Simulation summary

When an O atom (bonded to Mo; accepting an H bond from N; one of 2 alike) of intact adsorbed MoO2Cl2 on GaN(10-10) surface with every topmost Ga capped by one NH2 and every topmost N by one H (adsorbate coverage of 1.01 per nm²) is calculated with PBEsol ΔSCF on r2SCAN+rVV10 geometries (remark: its lab check passed, but had no case like this; less sure, as electrons probably drifted into a level that the hole pulls down), the core-level O 1s binding energy (from the vacuum level of the adsorbate-free surface, calibrated to one measured line) is 534.83 eV. We ran transition-state theory on ωB97M-V//r2SCAN+rVV10 on the etch step (*O)SiF3 + CF3(g) → *OCF3 + SiF3(g) (CF3• breaking the last Si-O back bond, from the O side; once the site has reacted with 1 HF) on non-crystalline SiO2 with 4.1 F atoms per square nanometre (starting geometry around one Si atom: Si-F bonds of 1.56, 1.56 and 1.57 Å, Si-O bond of 1.60 Å, in a cell of 1.45 nm²) (remark: r2SCAN+rVV10 missed its lab check on barriers; one patch of a glass that a learned potential made; one site of one small amorphous model; semilocal DFT tends to lower or remove radicals' barriers; the surface is metastable, as it has a lower form) and found that its log10 of the rate of crossing the barrier in s⁻¹ (from the gas at 1 Torr, per free site, 25 °C) is -41.0, its log10 of the rate of crossing the barrier in s⁻¹ (from the gas at 1 Torr, per free site, 250 °C) is -22.7, its log10 of the rate of crossing the barrier in s⁻¹ (from the gas at 1 Torr, per free site, 600 °C) is -12.8, its log10 of the rate constant of crossing the barrier in s⁻¹ (from the adsorbed state, 25 °C) is -32.6 and its log10 of the rate constant of crossing the barrier in s⁻¹ (from the adsorbed state, 250 °C) is -13.6. We ran rev-vdW-DF2 on Sn_1 on monolayer WSe2 (remark: the same calculation in r2SCAN+rVV10 missed its lab check on barriers) and found that its hopping diffusion barrier in the easiest direction is 0.263 eV. When O bound to the Nb vacancy in NbB2 (niobium diboride) in #191 (O coordination: 2 B, incl. E_f(V_Nb) vs. elemental Nb, O source: H2O, H2 released) is calculated with r2SCAN+rVV10 on rescaled r2SCAN geometries (remark: not checked against measurements; the real crystal is probably full of vacancies, unlike this ideal one), the solution energy (without zero-point energy) is 4.28 eV and the solution energy (with zero-point energy from r2SCAN) is 4.09 eV. When thermal ALD of Al3Ti on Al-terminated Al3Ti(110) from Ti(CH3)2Cp2, then AlH3(N(CH3)3) (doses: 10 Pa for 2 s then 100 Pa for 10 s, with 5 s purges) is calculated with a mean-field microkinetic model on optB88-vdW//rev-vdW-DF2 (worse than guessing on published processes) (remark: this model missed its lab check; the model has no sink for the precursor's carbon, so any that stays limits growth; the cycles deposit an excess of the co-reactant's metal, with solid Al4C3 favoured; the co-reactant alone keeps depositing its own metal), the net Ti growth per cycle (400 °C) is 0.078 atoms/nm². When a free-standing (112) slab of tetragonal (P42/nmc) HfO2 with 8 cation layers (Miller indices refer to a 3.6 × 3.6 × 5.2 Å cell, 1 O per 36 Å² cell on each surface replaced by 2 F each) is calculated with r2SCAN+rVV10 (remark: not checked against measurements; the bare film is only metastable; it may have no barrier to the lower form; only metastable), the energy change from the bare film (per O replaced by 2 F, taking up HF and giving off H2O, negative if favorable) is -3.507 eV and the change in ionisation energy from the bare film (from the bulk band edge, mean of both faces) is 2.86 eV. When an In atom (bonded to 6 O at 2.14 to 2.25 Å) in amorphous In-Ga-Zn oxide (In:Ga:Zn = 10:1:1) (defect-free, quenched sample 5) is calculated with r2SCAN meta-GGA (remark: such values missed their lab check, which had only other elements; a learned potential made the glass), the quadrupole coupling C_Q of ¹¹⁵In is 74 MHz and the field-gradient asymmetry η is 0.72. We ran HSEsol on the P-Al pair (P_{Si}–Al_{Si}) in sinoite (disilicon dinitride oxide) (most favourable atomic arrangement for each defect charge) (remark: not checked against measurements) and found that its relaxation volume (charge 0) is 1.5 Å³, its slope of the formation energy with tensile biaxial strain in the (001) plane (charge 0) is -32 meV/% and its slope of the formation energy with tensile strain under uniaxial stress along [100] (charge 0) is -22 meV/%. When a V_O–H complex near the a-Al2O3/β-Ga2O3(-201) interface (depth 6.0 Å in β-Ga2O3 (from interface 1)) is calculated with r2SCAN meta-GGA (remark: one site in one model; the passivant doesn't stay bonded at the defect; not checked against measurements), the binding energy (positive if bound) relative to a free H atom (charge +2 before and after) is 1.44 eV. We ran ωB97M-V/SMD//B3LYP-D4 on the aqueous cleavage of the Sn-O bond of Sn(CH3)(OH)2-OSn(OH)2CH3 (a cluster model of a tin-oxo resist) by HF2⁻ with NH4⁺ (3 further explicit waters, etchant at 1 mol/L, its parts already together, a path on which the metal first binds the new group) (remark: this method missed its lab check; the metal has fewer neighbors than in many solids, so may react far more easily than its film; the metal may hold too few waters; ωB97M-V's barriers on metals are below measured ones; forms with a further bridge, which can be much lower, were left out) and found that its Gibbs energy barrier at 25 °C (largest rise from the reactants or any minimum reached first) is 31.7 kJ/mol and its log10 of the Eyring rate per bond in s⁻¹ (25 °C, 1 mol/L of preassociated etchant) is 7.2. We ran GGA-PBEsol on the band of the symmetric Mo-O stretch of O bonded to three Mo (one mode per cell) at the reacting site after the step OMe* → O* + CH3* (earlier: OMe is adsorbed alone) on pristine Mo(110) (cell area 1.1 nm²) (remark: such values missed their lab check in r2SCAN+rVV10; the product may have lower forms) and found that its harmonic wavenumber is 540 cm-1. When substitutional B at the Ti site 5.1 Å below the Si/Ti-terminated TiSi(210) surface (a > c > b, B off-site after relaxation) is calculated with RPBE on rescaled rev-vdW-DF2 geometries (remark: the same calculation in rev-vdW-DF2 missed its lab check on pure metals), the substitution energy (B taken from gaseous BH3 minus 3/2 H2, Ti returned to solid Ti) is 2.91 eV. When an N atom (bonded to 2 C and Si; one of 3 alike) of intact adsorbed SiH(NMe2)3 on bare Cu(111) (coverage 1.14 per nm²) is calculated with PBEsol ΔSCF on r2SCAN+rVV10 geometries (remark: not checked against measurements; the hole is probably overscreened in this small cell), the core-level N 1s binding-energy shift (relative to N bonded to 2 C and Si in gaseous SiH(NMe2)3, after adding the adsorbate-free surface's work function) is -0.04 eV. We ran r2SCAN meta-GGA on germanium-doped P6₃mc AlN with 1.39% substitution on the aluminum sublattice (6.7×10²⁰ dopant atoms/cm³) (regularly spaced neutral dopants, constrained to the pristine r2SCAN cell, no SO coupling) (remark: not checked against measurements; one dopant per cell can't show mixed charge states) and found that its number of free carriers per dopant in the host's bands is 0.00. When an O atom (of a hydroxyl; neighbours Ga at 1.98 Å (which has 5 O), In at 2.11 Å (4 O); H at 0.984 Å; 0.98 Å from the defect) at interstitial H (charge -1; as a hydroxyl; nearest metals Ga at 2.4 Å, In at 2.6 Å, Ga at 2.6 Å, Ga at 2.9 Å and In at 3.2 Å) in amorphous In-Ga oxide (In:Ga = 1:5) is calculated with r2SCAN ΔSCF (remark: a learned potential made the glass; metals trap two of the electrons, and in HSE06 such forms are almost never as stable as charge +1; includes a lasting rearrangement of the glass; without the cell's charged background, about 0.2 eV higher per unit of positive charge), the core-level O 1s binding-energy shift (relative to its element's mean in the defect-free film) is 0.16 eV. We ran one-shot HSE06 on r2SCAN+rVV10 orbitals and geometries on a freestanding (100)-oriented Hf0.5Zr0.5O2 thin film 6 cation layers thick, cut from the ferroelectric orthorhombic Pca2_1 phase (P ∥ c, alternating Hf/Zr planes, 1 HF(ads)/26 Å² on each face) (remark: not checked against measurements; the bare film is only metastable) and found that its energy change from the bare film (per HF taken up, negative if favorable) is -2.172 eV. We ran HISS on Co incorporated on the Ge sublattice (Co_{Ge}) in argutite (germanium oxide) (μ_tot(q = 0) = 1 μB, μ_tot(q = -1) = 0 μB) and found that its mass-weighted displacement ΔQ between the charge states (0/-1) is 0.90 amu^½ Å and its largest displacement of an atom between the charge states (0/-1) is 0.06 Å. We ran r2SCAN meta-GGA on Ge-site S impurity at the 30-degree Shockley partial dislocation in Ge (germanium) in #227 (Burgers vector 1/6⟨112⟩, line along ⟨110⟩, glide plane (111), core structure: glide set, with its core atoms paired along the line, one defect per 16.1 Å of line) and found that its distance from S to its nearest atom (in the bulk, charge +1) is 2.54 Å, its Löwdin charge of S (in the bulk, charge +1) is -0.09 e and its Hirshfeld moment of S (in the bulk, charge +1) is 0.06 μB. When a free-standing 0.4 nm thick (11-20) film of Ni2Al3 in P-3m1 (2 atomic layers) is calculated with r2SCAN meta-GGA, the relaxed interlayer spacing (layers 1 and 2 from the top) is 1.916 Å. We ran HISS on a regular Ge-Ge bond with added NH near the interface of nitrided GeO2 on Ge(001) (d_int = 1.1 Å (in Ge, from interface #2)) (remark: one site in one model; a lower structure may be missing; the defect moves or rebonds away from this site; not checked against measurements) and found that its passivation reaction energy (negative if exothermic) exchanging atoms with N2 molecules and H2 molecules (Fermi level at mid-gap of Ge) is -0.22 eV and its passivation reaction energy (negative if exothermic) from NH3, releasing H2 (Fermi level at mid-gap of Ge) is 1.01 eV. We ran PBE0-D3(BJ)/SMD//B3LYP-D4 on the HF/HCl-driven aqueous cleavage of the Si-O bond in the SiO_xN_y model cluster Si(NH2)(OH)2-OSiH3 (3 additional explicit water molecules, 1 M preassociated etchant, associative pathway) (remark: this method missed its lab check) and found that its Gibbs energy of the reactant complex relative to the separated reactants (25 °C) is -31.2 kJ/mol, its Gibbs energy of the first transition state relative to the separated reactants (Si-F forms, 25 °C) is -9.7 kJ/mol, its Gibbs energy of the first intermediate relative to the separated reactants (adduct, 25 °C) is -48.6 kJ/mol, its Gibbs energy of the second transition state relative to the separated reactants (H transfer, 25 °C) is -22.3 kJ/mol, its Gibbs energy of the second intermediate relative to the separated reactants (adduct, 25 °C) is -21.5 kJ/mol and its Gibbs energy of the third transition state relative to the separated reactants (Si-O breaks, 25 °C) is -4.8 kJ/mol. When tetragonal SrTiO3(001) with a SrO top layer, initially bare, after 14.9 HCl per nm² are adsorbed (1.21 nm² surface cell) is calculated with r2SCAN+rVV10 (remark: a lower structure may exist; a rebuilt layer, which a real surface needn't reach), the mean Bader charge before the modification (lifted surface Sr bonded to 6 Cl of the added atoms) is 1.61 e, the mean Bader charge after the modification (lifted surface Sr bonded to 6 Cl of the added atoms) is 1.64 e, the mean length of the intact back bonds to O before the modification (lifted surface Sr bonded to 6 Cl of the added atoms) is 2.759 Å and the mean length of the intact back bonds to O after the modification (lifted surface Sr bonded to 6 Cl of the added atoms) is 2.703 Å. We ran RPBE on in-plane S diffusion along the coincidence interface between Rh(111) and Si-terminated 3C-SiC(111) (commensurate 4:3 interface supercell, rotated 30°, SiC strained 0.7%/0.7%) (remark: the same calculation in r2SCAN missed its lab check; an idealized interface) and found that its segregation energy from its most stable site in bulk Rh (negative if bound) is -0.63 eV. We ran RPBE//rev-vdW-DF2 on the reaction Cu(acac)* → Cu* + acac* on Al/Cu-terminated η2-CuAl(001) (axes b < c < a) (acac: acetylacetonate) (remark: this method puts whole depositions too far uphill) and found that its reaction energy (each species adsorbed separately) is -0.35 eV. When the reaction cyclo[CH(O)CHCH2CH2CHCH]* + O* → cyclo[CH(O)CHCHCH2CHCH]* + OH* on Ir(100) is calculated with optB88-vdW//rev-vdW-DF2 (remark: not checked against measurements), the reaction energy (each species adsorbed separately) is -0.52 eV. We ran r2SCAN + Landauer transport on the Co-on-Ru substitutional defect at a CsCl-type RuAl Σ5 (210)[001] symmetric tilt CSL boundary (number of solute atoms per unit GB area = 0.84 nm⁻²) (remark: this method missed its lab check on pure metals' clean boundaries; what a magnetic solute adds depends strongly on the functional; may not be converged) and found that its specific resistance added to the clean boundary's is 0.19 fΩ m², its specific resistance is 2.00 fΩ m², its mean electron reflection probability is 72.8 % and its Landauer conductance per area is 0.3639 ×10¹⁵ S/m². We ran r2SCAN meta-GGA on an In atom (bonded to 6 O; 3.69 Å from the defect) at interstitial H (charge -1; as a hydroxyl; nearest metals Zn at 2.3 Å, Zn at 2.4 Å, Zn at 2.4 Å, In at 2.7 Å and Zn at 2.8 Å) in a-InZnO (In:Zn = 1:3) (remark: not checked against measurements; a learned potential made the glass; it may ionize in a larger cell; metals trap two of the electrons, and in HSE06 such forms are almost never as stable as charge +1; includes a lasting rearrangement of the glass; without the cell's charged background, about 0.2 eV higher per unit of positive charge; with the core hole its sign may differ) and found that its initial-state In 1s binding-energy shift (relative to its element's mean in the defect-free film) is -0.04 eV and its initial-state In 1s binding-energy shift (relative to the same atom without the defect) is -0.13 eV. We ran binary-encounter-Bethe (BEB) theory on Hartree-Fock orbitals with an ωB97M-V threshold on gaseous GaMe2(NiPr2) (name: (diisopropylamido)dimethylgallium) (remark: this method missed its lab check) and found that its peak total electron-impact ionization cross section is 27.0 Å². When an In atom (bonded to 6 O; 2.73 Å from the defect) at interstitial H (charge -1; as a hydroxyl; nearest metals In at 2.5 Å, Ga at 2.6 Å, In at 2.6 Å, In at 2.7 Å and In at 3.3 Å) in amorphous In-Ga oxide (In:Ga = 2:1) is calculated with HSE06 on r2SCAN geometries (remark: such values missed their lab check, which had only other elements; a learned potential made the glass; metals trap two of the electrons, and in HSE06 such forms are almost never as stable as charge +1), the quadrupole coupling C_Q of ¹¹⁵In is -297 MHz. We ran r2SCAN meta-GGA on an O atom (bonded to 2 In and 1 Ga; 2.72 Å from the defect) at an O vacancy (charge +2; the missing O was bonded to 1 In and 2 Ga; nearest metals In at 2.3 Å, Ga at 2.3 Å, Ga at 2.4 Å, In at 2.9 Å and In at 3.4 Å) in amorphous indium gallium zinc oxide with an atomic ratio of In:Ga:Zn = 3:2:1 (remark: not checked against measurements; a learned potential made the glass; includes a lasting rearrangement of the glass; without the cell's charged background, about 0.2 eV higher per unit of positive charge; with the core hole its sign may differ) and found that its initial-state O 1s binding-energy shift (relative to its element's mean in the defect-free film) is -0.18 eV and its initial-state O 1s binding-energy shift (relative to the same atom without the defect) is 0.07 eV. We ran r2SCAN+rVV10 on monoclinic P21/c Hf0.5Zr0.5O2 co-doped with Ca (3.12%) and Ta (6.25%) on the cation sublattice (0 GPa, Zr15Hf14Ta2CaO64 quasirandom supercell, single configuration) and found that its mean Born effective charge of Ta is 6.23 e, its mean Born effective charge of Hf is 5.20 e, its mean Born effective charge of Zr is 5.27 e, its mean Born effective charge of Ca is 2.54 e and its mean Born effective charge of O is -2.61 e. We ran rev-vdW-DF2 on the reaction RuF5* + B* → RuF4* + BF* on Ru(0001) precovered with 23.6 B per nm² (1.02 nm² cell) (remark: this method missed its lab check on clean surfaces' barriers; the surface itself rearranges; the layer rearranges into a higher form than its reference, and a lower one may exist; an adsorbed state may be short-lived; it may split as it lands; the layer has a lower arrangement that the search missed; the search may have missed a lower arrangement of the layer; only an estimate, as no saddle converged; the top lies below the separated reactants or products) and found that its activation barrier from the separately adsorbed reactants is -0.05 eV.